Computed values

Compound & System & Theory & Remark & ΔE_rxn (separated reactants → product) [eV] \\
\hline
Si(100)-(2×1) passivated with one H per dimer atom (two per dimer) & etch step (*Ge)2(*GeH)SiH + F2(g) → (*Ge)(*GeH)SiHF + *GeF (F2 breaking the Si-Ge back bond; Ge in place of three of the site's Si neighbours), 1.18 nm² surface cell & RPBE//r²SCAN+rVV10 & not checked against measurements & -5.44 \\